Calculated properties

We ran HISS on an O vacancy (V_O) in α-Al2O3 (net spin 1 μB at charge -1 and 0 μB at charge -2) (remark: one charge is never the lowest (negative U); such barriers missed their lab check, and real ones can be far lower) and found that its ΔEb for electron capture, q = -1 (classical, from potential energy curves along the configuration coordinate) is 0.09 eV and its Marcus-theory energy barrier to electron capture, initial charge -1 is 0.09 eV.
When gaseous Mn(CO)4 (name: tetracarbonylmanganese) is calculated with r2SCAN-D4//ωB97X-D3(BJ) (remark: not checked against measurements; a ground state's spin is unsure), the vertical IP is 7.92 eV and the vertical electron affinity is 1.74 eV.
When an O-vacancy center (2 adjacent O exchanged for 2 N) near the interface in model 2 of the all-amorphous SiO2-on-InGaZnO4 heterostructure (0.5 Å into the amorphous InGaZnO4 from interface 2) is calculated with r2SCAN (remark: one site in one model; the defect moves or rebonds away from this site; a lower structure may be missing; includes a wider rearrangement of the stack; an unsure charge correction; not checked against measurements), the passivation energy E_pass with N2 and O2 molecules as atom reservoirs, negative for exothermic, at mid-gap EF of amorphous InGaZnO4 is 7.33 eV.
We ran r2SCAN on Ta in Im-3m (under a constant hydrostatic pressure of 8 GPa, in tension along [111], other stresses relaxed, stress and strain counted from the hydrostatic state) (remark: past the first instability in r2SCAN) and found that its effective elastic modulus of the slowest sound wave at tensile strain ε = 22.5% is 16.2 GPa, its effective elastic modulus of the slowest sound wave at tensile strain ε = 25% is 10.2 GPa, its effective elastic modulus of the slowest sound wave at tensile strain ε = 27.5% is 2.4 GPa and its effective elastic modulus of the slowest sound wave at tensile strain ε = 32.5% is -12.9 GPa.